| Compound | Space group | System | Theory | Remark | Theoretical band-gap energy [eV] | expt. |
|---|---|---|---|---|---|---|
| CaNiSrZn | R3m | (11-20)-oriented surface, t_film = 6.3 Å | HSE06 | - | 0.0 | - |
| ordered Ta0.5Nb1.5C | Pmn21 | (100)-oriented surface, t_film = 9.2 Å | HSE06 | - | 0.0 | - |
| HfZrCl4 | Pm | - | HSE06+D3(BJ) | - | 1.3 | - |
| Be2S3TeZn2 | Cm | - | DSH | - | 2.5 | - |
| Nb5VW4 | P4/mmm | - | HISS | - | 0.0 | - |
| RuIr3 | P4/mmm | (110) surface, 3.8 Å film | HISS | - | 0.0 | - |
| Ti2RuSi2 | - | (100) film, about 9 Å thick (on the ordered crystal's own axes), with Ta for the outermost Ti | PBEsol | - | 0.0 | - |
| Cs4HF2Br | Pmmm | - | HSEsol | - | 4.2 | - |
| AuHf2Rh2 | P4/mbm | (100)-oriented surface, t_film = 11.0 Å | optB86b-vdW | - | 0.0 | - |
| lautite (AsCuS) | - | - | HSE06 | doubtful | 0.6 | - |
| AlBaHSn | - | slab cut parallel to the (11-20) plane, ca. 11 Å thick, in the ordered crystal's own setting | HSE06 | - | 0.6 | - |
| Ag2Al | P4/nmm | (100)-oriented surface, t_film = 8.6 Å | HSE06 | - | 0.0 | - |
| Al3Cu4 | R3m | - | HSE06 | - | 0.0 | Al3Cu4 (monoclinic): band gap 0 eV (metallic, no gap) |
| Cu4NiRh3 | Cmmm | - | PBEsol+DMFT | - | 0.0 | - |
| Ni2Si | P-62m | (10-10)-oriented surface, t_film = 5.5 Å | HSE03 | - | 0.0 | bulk Ni2Si (Pnma): band gap 0 eV (metallic, no gap) |
| Pt5SbSi | P4/mmm | - | r2SCAN+rVV10+SOC | - | 0.0 | - |